Q: What does DFT-r2SCAN give for AgAu4Bi (P6/mmm)?
A: The field gradient Vzz (Ag) is 3.25 ×10²¹ V/m², the field gradient's asymmetry (Ag) is 0.00, the field gradient Vzz (Bi) is -18.2 ×10²¹ V/m², the field gradient's asymmetry (Bi) is 0.00, the quadrupole coupling size (Bi) is 186 MHz and the highest NQR line (Bi) is 31.0 MHz.

Task: estimate the DFT-r2SCAN result for monoclinic LaNb2O6 (C2/m).
Answer: field gradient Vzz (La) 23.9 ×10²¹ V/m², field gradient's asymmetry (La) 0.06, quadrupole coupling size (La) 119 MHz, highest NQR line (La) 25.5 MHz, field gradient Vzz (Nb) -4.66 ×10²¹ V/m² and field gradient's asymmetry (Nb) 0.81

Q: What does DFT-r2SCAN give for tetragonal Ca2Ni3P4 (P-4m2)?
A: The field gradient Vzz (Ca) is 0.49 ×10²¹ V/m², the field gradient's asymmetry (Ca) is 0.32, the quadrupole coupling size (Ca) is 0.480 MHz and the highest NQR line (Ca) is 0.102 MHz.

Q: What does DFT-r2SCAN give for monoclinic CrNaO4Tl (P21/m)?
A: The field gradient Vzz (Na) is -0.58 ×10²¹ V/m², the field gradient's asymmetry (Na) is 0.07, the quadrupole coupling size (Na) is 1.45 MHz, the highest NQR line (Na) is 0.727 MHz, the field gradient Vzz (Tl) is -9.28 ×10²¹ V/m² and the field gradient's asymmetry (Tl) is 0.04.

Task: estimate the r2SCAN+U result for orthorhombic KNpO6Ta (Imma).
Answer: field gradient Vzz (K) -0.84 ×10²¹ V/m², field gradient's asymmetry (K) 0.73, quadrupole coupling size (K) 1.23 MHz, highest NQR line (K) 0.668 MHz, field gradient Vzz (Ta) -19.8 ×10²¹ V/m² and field gradient's asymmetry (Ta) 0.04

Task: estimate the DFT-r2SCAN result for hexagonal Pd5Sc3Zn (P63/mcm).
Answer: field gradient Vzz (Sc) 1.37 ×10²¹ V/m², field gradient's asymmetry (Sc) 0.64, quadrupole coupling size (Sc) 7.28 MHz, highest NQR line (Sc) 1.49 MHz, field gradient Vzz (Zn) 0.33 ×10²¹ V/m² and field gradient's asymmetry (Zn) 0.00

Q: What does r2SCAN+rVV10 give for rhombohedral BrClOPa (R3m)?
A: The field gradient Vzz (O) is -2.06 ×10²¹ V/m², the field gradient's asymmetry (O) is 0.00, the quadrupole coupling size (O) is 1.27 MHz, the highest NQR line (O) is 0.382 MHz, the field gradient Vzz (Br) is 6.42 ×10²¹ V/m² and the field gradient's asymmetry (Br) is 0.00.

Task: estimate the DFT-r2SCAN result for hexagonal Cu4Sc3Si2 (P-62m).
Answer: field gradient Vzz (Sc) -1.75 ×10²¹ V/m², field gradient's asymmetry (Sc) 0.44, quadrupole coupling size (Sc) 9.31 MHz, highest NQR line (Sc) 1.95 MHz, field gradient Vzz (Si) -2.89 ×10²¹ V/m² and field gradient's asymmetry (Si) 0.00

Q: What does r2SCAN+rVV10 give for monoclinic AlCl5Pb (C2/c)?
A: The field gradient Vzz (Pb) is -35.2 ×10²¹ V/m², the field gradient's asymmetry (Pb) is 0.32, the field gradient Vzz (Al) is -0.23 ×10²¹ V/m², the field gradient's asymmetry (Al) is 0.35, the quadrupole coupling size (Al) is 0.818 MHz and the highest NQR line (Al) is 0.240 MHz.

Task: estimate the DFT-r2SCAN result for YMoC2 (Pnma).
Answer: field gradient Vzz (Y) -1.72 ×10²¹ V/m², field gradient's asymmetry (Y) 0.39, field gradient Vzz (Mo) 6.65 ×10²¹ V/m², field gradient's asymmetry (Mo) 0.83, quadrupole coupling size (Mo) 3.54 MHz and highest NQR line (Mo) 0.961 MHz

Task: estimate the r2SCAN+rVV10 result for tetragonal AuFr5O2Po (P4/mmm).
Answer: field gradient Vzz (Po) 2.53 ×10²¹ V/m², field gradient's asymmetry (Po) 0.00, field gradient Vzz (O) 11.0 ×10²¹ V/m², field gradient's asymmetry (O) 0.00, quadrupole coupling size (O) 6.80 MHz and highest NQR line (O) 2.04 MHz

Q: What does DFT-r2SCAN give for hexagonal AlLaSi (P-6m2)?
A: The field gradient Vzz (La) is 4.79 ×10²¹ V/m², the field gradient's asymmetry (La) is 0.00, the quadrupole coupling size (La) is 23.9 MHz, the highest NQR line (La) is 5.11 MHz, the field gradient Vzz (Al) is -0.34 ×10²¹ V/m² and the field gradient's asymmetry (Al) is 0.00.

Task: estimate the DFT-r2SCAN result for tetragonal Al6NbZr (P4/mmm).
Answer: field gradient Vzz (Zr) -3.22 ×10²¹ V/m², field gradient's asymmetry (Zr) 0.00, quadrupole coupling size (Zr) 13.7 MHz, highest NQR line (Zr) 4.11 MHz, field gradient Vzz (Nb) -9.16 ×10²¹ V/m² and field gradient's asymmetry (Nb) 0.00

Task: estimate the DFT-r2SCAN result for tetragonal As4Ba2MnPd3 (P-4m2).
Answer: field gradient Vzz (Ba) -1.48 ×10²¹ V/m², field gradient's asymmetry (Ba) 0.02, quadrupole coupling size (Ba) 8.44 MHz, highest NQR line (Ba) 4.22 MHz, field gradient Vzz (Mn) 1.94 ×10²¹ V/m² and field gradient's asymmetry (Mn) 0.00

Q: What does DFT-r2SCAN give for tetragonal Mo2FeB2 (molybdenum iron boride) (P4/mbm)?
A: The field gradient Vzz (B) is -0.26 ×10²¹ V/m², the field gradient's asymmetry (B) is 0.22, the quadrupole coupling size (B) is 0.257 MHz and the highest NQR line (B) is 0.129 MHz.

Task: estimate the DFT-r2SCAN result for Sc4Ni3Zn (P4/mmm).
Answer: field gradient Vzz (Sc) 0.29 ×10²¹ V/m², field gradient's asymmetry (Sc) 0.13, quadrupole coupling size (Sc) 1.56 MHz and highest NQR line (Sc) 0.333 MHz

Task: estimate the DFT-r2SCAN result for monoclinic BiMgO5Ta (P21/c).
Answer: field gradient Vzz (Bi) -61.1 ×10²¹ V/m², field gradient's asymmetry (Bi) 0.46, quadrupole coupling size (Bi) 623 MHz, highest NQR line (Bi) 102 MHz, field gradient Vzz (Mg) -0.91 ×10²¹ V/m² and field gradient's asymmetry (Mg) 0.87

Task: estimate the r2SCAN+rVV10 result for rhombohedral PtTe2 (platinum ditelluride) (R-3m).
Answer: field gradient Vzz (Te) -5.02 ×10²¹ V/m² and field gradient's asymmetry (Te) 0.01

Task: estimate the r2SCAN+rVV10 result for Cs2TlScBr6 (R-3).
Answer: field gradient Vzz (Sc) 0.186 ×10²¹ V/m², field gradient's asymmetry (Sc) 0.00, quadrupole coupling size (Sc) 0.989 MHz, highest NQR line (Sc) 0.212 MHz, field gradient Vzz (Br) 13.3 ×10²¹ V/m² and field gradient's asymmetry (Br) 0.10

Q: What does r2SCAN+rVV10 give for orthorhombic CuLuSrTe3 (Cmcm)?
A: The field gradient Vzz (Sr) is -2.17 ×10²¹ V/m², the field gradient's asymmetry (Sr) is 0.44, the quadrupole coupling size (Sr) is 16.0 MHz, the highest NQR line (Sr) is 2.63 MHz, the field gradient Vzz (Lu) is -2.40 ×10²¹ V/m² and the field gradient's asymmetry (Lu) is 0.83.

Q: What does DFT-r2SCAN give for tetragonal Al2Pt2Sr (P4/nmm)?
A: The field gradient Vzz (Sr) is 1.68 ×10²¹ V/m², the field gradient's asymmetry (Sr) is 0.00, the quadrupole coupling size (Sr) is 12.4 MHz and the highest NQR line (Sr) is 2.07 MHz.

Task: estimate the DFT-r2SCAN result for tetragonal As4Au3La2Pd (P-4m2).
Answer: field gradient Vzz (La) 0.71 ×10²¹ V/m², field gradient's asymmetry (La) 0.34, quadrupole coupling size (La) 3.55 MHz and highest NQR line (La) 0.753 MHz

Task: estimate the r2SCAN+U+rVV10 result for trigonal Br6CeMn (P-31m).
Answer: field gradient Vzz (Mn) -0.64 ×10²¹ V/m², field gradient's asymmetry (Mn) 0.00, quadrupole coupling size (Mn) 5.15 MHz, highest NQR line (Mn) 1.54 MHz, field gradient Vzz (Br) -13.1 ×10²¹ V/m² and field gradient's asymmetry (Br) 0.74

Task: estimate the DFT-r2SCAN result for Co3Ni12Al (P4/mmm).
Answer: field gradient Vzz (Al) -0.11 ×10²¹ V/m², field gradient's asymmetry (Al) 0.00, quadrupole coupling size (Al) 0.381 MHz and highest NQR line (Al) 0.114 MHz